First-principles data

## rutile TiO2, Cu atom occupying a Ti lattice site, charge 0, spin 3/2, about C1 symmetry, nucleus: Ti with 6 O at 1.81 to 2.14 Å, 3.06 Å from the atom with the most spin
PBEsol on HSE06 geometries results
remark: not checked against measurements; a lower, rearranged state exists; the sign means little, as η is near 1
⁴⁷Ti QCC: -22.7 MHz